When silicon (100) surface, initially bare with p(2×2) buckled dimers, after adsorption of 3.4 × 10¹⁴ HCl molecules/cm² (1.18 nm² cell) is calculated with r²SCAN+rVV10, the mean Bader charge (added Cl bonded to 1 Si) is -0.77 e and the mean Cl-Si bond length (added Cl bonded to 1 Si) is 2.071 Å.